When rhombohedral CBBF (space group #155) is calculated with r²SCAN, the largest shear thickness coupling k2 is 0.0 %, the largest clamped film e31f is 0.02 C/m² and the largest harvesting figure is 0.01 GPa.

We ran r²SCAN+rVV10 and r²SCAN on monoclinic Ag1 In1 Mg2 Se4 (space group #8) and found that its largest shear thickness coupling k2 is 6.0 %, its largest clamped film e31f is 0.38 C/m² and its largest harvesting figure is 1.8 GPa.

When Fe-1212 (Sr2YCu2FeO7) (space group #46) is calculated with r²SCAN+U and HSE06, the largest shear thickness coupling k2 is 1.0 %, the largest clamped film e31f is 0.39 C/m² and the largest harvesting figure is 1.0 GPa.

When trigonal Ir1 La1 O6 Sb1 (space group #149) is calculated with PBEsol+U, the largest shear thickness coupling k2 is 1.4 %, the largest clamped film e31f is 0.50 C/m² and the largest harvesting figure is 1.7 GPa.

We ran r²SCAN on GaAl3N4 (space group Pmn21) and found that its largest shear thickness coupling k2 is 4.3 %, its largest clamped film e31f is 0.85 C/m² and its largest harvesting figure is 8.3 GPa.

When rhombohedral Bi2 Ge1 Se4 (space group #160) is calculated with r²SCAN+rVV10 and r²SCAN, the largest shear thickness coupling k2 is 5.5 %, the largest clamped film e31f is 0.76 C/m² and the largest harvesting figure is 1.3 GPa.

We ran r²SCAN+rVV10 and r²SCAN on 3R-tungsten diselenide and found that its largest shear thickness coupling k2 is 1.2 %, its largest clamped film e31f is 0.42 C/m² and its largest harvesting figure is 1.4 GPa.

We ran r²SCAN on cubic B14 Cl2 Li10 O25 (space group #196) and found that its largest shear thickness coupling k2 is 0.2 %, its largest clamped film e31f is 0.12 C/m² and its largest harvesting figure is 0.2 GPa.